{"formula": "Be2Zn3SSe4(100) surface", "sg": "I-4m2, No. 119", "case": "t_film = 7.6 Å", "xc": "HISS", "IP [eV]": 6.5}